{"compound": "Al2Ga2Co3(0001) surface", "space_group": "R-3m", "system": "6.4 Å film", "method": "r2SCAN", "mean distance to the nearest neighbour [Å]": 2.412, "distance between the film's outermost nuclei [Å]": 4.853, "shortest distance between two atoms [Å]": 2.402}